HSE predicts that the complex formed by hafnium-site magnesium and hafnium-site tantalum in ferroelectric orthorhombic hafnia (charge 0, spin 1/2, about C1 symmetry, nucleus: O with 3 Hf at 2.05 to 2.15 Å, 2.76 Å from the atom with the most spin) (remark: this charge is never the stable one; the electron may be partly the host's own) has an isotropic ¹⁷O hyperfine constant A_iso of -5.36 MHz, an electron–nuclear dipolar coupling constant T for ¹⁷O (A∥ = A_iso + 2T) of -4.36 MHz, a ¹⁷O quadrupole coupling constant of 2.35 MHz, an EFG asymmetry parameter η of 0.67, an atomic spin population (Voronoi partitioning) of 0.022 electrons and a s-projected spin magnetization within the atom's PAW sphere of 0.001 electrons.
r2SCAN on HSE06 geometries predicts that the complex formed by zirconium-site aluminum and hafnium-site silicon in ordered Hf₀.₅Zr₀.₅O₂ [Pc] (polar orthorhombic phase, Hf and Zr in alternate (001) planes, charge 0, spin 1/2, about C1 symmetry, nucleus: O with 2 Hf at 2.00 to 2.21 Å and 1 Zr at 2.14 Å, 2.87 Å from the atom with the most spin) (remark: a lower, rearranged state exists; in a test radical the isotropic part was over 25% off the all-electron value) has an isotropic ¹⁷O hyperfine constant A_iso of -6.22 MHz and an electron–nuclear dipolar coupling constant T for ¹⁷O (A∥ = A_iso + 2T) of -5.03 MHz.
PBEsol on HSE06 geometries predicts that the complex formed by oxygen-site fluorine and gallium-site lithium in monoclinic gallium(III) oxide (charge +1, spin 1, on the Ga site with 4 O at a mean 1.84 Å and the O site with 3 Ga at a mean 1.91 Å, about Cs symmetry, nucleus: O with 3 Ga at 1.85 to 2.00 Å, 2.48 Å from the atom with the most spin, mean of 2 alike) has an isotropic ¹⁷O hyperfine constant A_iso of -13.7 MHz, an electron–nuclear dipolar coupling constant T for ¹⁷O (A∥ = A_iso + 2T) of -16.6 MHz, a ¹⁷O quadrupole coupling constant of 2.03 MHz and an atomic spin population (Voronoi partitioning) of 0.206 electrons.
r2SCAN on HSE06 geometries gives the complex formed by indium-site hafnium and the fluorine interstitial in bixbyite indium(III) oxide (charge +1, spin 1/2, on the In site with 6 O at a mean 2.19 Å, about C1 symmetry, nucleus: O with 1 Hf at 2.12 Å, 2 In at 2.13 to 2.34 Å and 1 F at 2.23 Å, with the most spin) (remark: a lower, rearranged state exists; in a test radical the isotropic part was over 25% off the all-electron value) an isotropic ¹⁷O hyperfine constant A_iso of -99.1 MHz and an electron–nuclear dipolar coupling constant T for ¹⁷O (A∥ = A_iso + 2T) of -118 MHz.
DD-PBE0 on HSE06 geometries predicts that Zr on Si's site next to interstitial K in α-quartz SiO2 [P3221] (charge 0, spin 1/2, about C1 symmetry, nucleus: O with 1 Si at 1.58 Å, 1 Zr at 2.02 Å and 1 K at 2.58 Å, 2.02 Å from the atom with the most spin) (remark: this charge is never the stable one) has an isotropic ¹⁷O hyperfine constant A_iso of -4.35 MHz, an electron–nuclear dipolar coupling constant T for ¹⁷O (A∥ = A_iso + 2T) of -2.13 MHz, a ¹⁷O quadrupole coupling constant of -3.24 MHz and an atomic spin population (Voronoi partitioning) of 0.044 electrons.
r2SCAN on HSE06 geometries predicts that the complex formed by aluminum-site magnesium and aluminum-site silicon in theta-aluminum oxide (charge -1, spin 1/2, on the Al site with 4 O at a mean 1.77 Å and the Al site with 6 O at a mean 1.93 Å, about C1 symmetry, nucleus: O with 1 Si at 1.71 Å and 2 Al at 1.87 to 1.90 Å, 1.71 Å from the atom with the most spin) (remark: this charge is never the stable one; in a test radical the isotropic part was over 25% off the all-electron value) has an isotropic ¹⁷O hyperfine constant A_iso of -122 MHz and an electron–nuclear dipolar coupling constant T for ¹⁷O (A∥ = A_iso + 2T) of -9.73 MHz.
PBEsol on HSE06 geometries gives the complex formed by oxygen-site nitrogen and zirconium-site silicon in baddeleyite (zirconium dioxide) (charge 0, spin 1/2, on the O site with 4 Zr at a mean 2.21 Å, about C1 symmetry, nucleus: O with 1 Si at 1.65 Å and 2 Zr at 2.09 to 2.19 Å, 2.66 Å from the atom with the most spin) (remark: this charge is never the stable one) an isotropic ¹⁷O hyperfine constant A_iso of -4.92 MHz, an electron–nuclear dipolar coupling constant T for ¹⁷O (A∥ = A_iso + 2T) of -4.02 MHz, a ¹⁷O quadrupole coupling constant of -2.18 MHz and an atomic spin population (Voronoi partitioning) of 0.024 electrons.
HSE gives the complex formed by oxygen-site fluorine and hafnium-site yttrium in hafnon (hafnium silicate) (charge +1, spin 1/2, about Cs symmetry, nucleus: O with 1 Si at 1.63 Å and 2 Hf at 2.13 to 2.25 Å, 2.72 Å from the atom with the most spin, mean of 2 alike) an isotropic ¹⁷O hyperfine constant A_iso of -4.62 MHz, an electron–nuclear dipolar coupling constant T for ¹⁷O (A∥ = A_iso + 2T) of -6.84 MHz, a ¹⁷O quadrupole coupling constant of -2.49 MHz, an EFG asymmetry parameter η of 0.77, an atomic spin population (Voronoi partitioning) of 0.037 electrons and a s-projected spin magnetization within the atom's PAW sphere of 0.001 electrons.
PBEsol on HSE06 geometries gives the complex formed by magnesium-site gallium and magnesium-site gallium in magnesium oxide (charge -1, spin 1/2, about C2h symmetry, nucleus: O with 4 Mg at 1.90 to 2.12 Å and 1 Ga at 2.13 Å, 2.13 Å from the atom with the most spin, mean of 2 alike) (remark: this charge is never the stable one) an isotropic ¹⁷O hyperfine constant A_iso of 3.19 MHz, an electron–nuclear dipolar coupling constant T for ¹⁷O (A∥ = A_iso + 2T) of -8.66 MHz, a ¹⁷O quadrupole coupling constant of 2.29 MHz and an atomic spin population (Voronoi partitioning) of 0.048 electrons.
DD-PBE0 on HSE06 geometries predicts that titanium-site zinc in rutile titanium dioxide (charge -1, spin 1/2, about Cs symmetry, nucleus: O with 3 Ti at 1.93 to 1.98 Å, 2.68 Å from the atom with the most spin, mean of 2 alike) (remark: this charge is never the stable one) has an isotropic ¹⁷O hyperfine constant A_iso of -3.72 MHz, an electron–nuclear dipolar coupling constant T for ¹⁷O (A∥ = A_iso + 2T) of -5.26 MHz, a ¹⁷O quadrupole coupling constant of 1.52 MHz and an atomic spin population (Voronoi partitioning) of 0.029 electrons.
DD-PBE0 on HSE06 geometries predicts that the complex formed by oxygen-site nitrogen and lanthanum-site silicon in hexagonal lanthana (charge +3, spin 1/2, on the O site with 4 La at a mean 2.39 Å, about C1 symmetry, nucleus: O with 1 Si at 1.64 Å and 3 La at 2.43 to 2.59 Å, 2.75 Å from the atom with the most spin) has an isotropic ¹⁷O hyperfine constant A_iso of -4.07 MHz, an electron–nuclear dipolar coupling constant T for ¹⁷O (A∥ = A_iso + 2T) of -2.80 MHz, a ¹⁷O quadrupole coupling constant of -2.23 MHz and an atomic spin population (Voronoi partitioning) of 0.015 electrons.
DD-PBE0 on HSE06 geometries gives yttrium-site nickel in cubic yttria [Ia3̄] (charge -2, spin 1/2, on the Y site with 6 O at a mean 2.28 Å, about C1 symmetry, nucleus: O with 4 Y at 2.25 to 2.31 Å, 3.64 Å from the atom with the most spin) an isotropic ¹⁷O hyperfine constant A_iso of 2.86 MHz, an electron–nuclear dipolar coupling constant T for ¹⁷O (A∥ = A_iso + 2T) of 0.45 MHz, a ¹⁷O quadrupole coupling constant of -0.75 MHz and an atomic spin population (Voronoi partitioning) of -0.010 electrons.
PBEsol on HSE06 geometries predicts that the complex formed by oxygen-site fluorine and zirconium-site lanthanum in zirconium silicate [I4₁/amd] (charge +1, spin 1/2, about C1 symmetry, nucleus: O with 1 Si at 1.60 Å, 1 Zr at 2.14 Å and 1 La at 2.45 Å, 2.43 Å from the atom with the most spin) (remark: the defect's images may have set the spin's place) has an isotropic ¹⁷O hyperfine constant A_iso of -2.69 MHz, an electron–nuclear dipolar coupling constant T for ¹⁷O (A∥ = A_iso + 2T) of -16.5 MHz, a ¹⁷O quadrupole coupling constant of 3.32 MHz and an atomic spin population (Voronoi partitioning) of 0.099 electrons.
r2SCAN on HSE06 geometries gives Cr on Ge's site in rutile GeO2 [P42/mnm] (charge -1, spin 3/2, about D2h symmetry, nucleus: O with 3 Ge at 1.86 to 1.92 Å, 3.46 Å from the atom with the most spin, mean of 4 alike) (remark: in a test radical the isotropic part was over 25% off the all-electron value) an isotropic ¹⁷O hyperfine constant A_iso of -1.31 MHz and an electron–nuclear dipolar coupling constant T for ¹⁷O (A∥ = A_iso + 2T) of -0.25 MHz.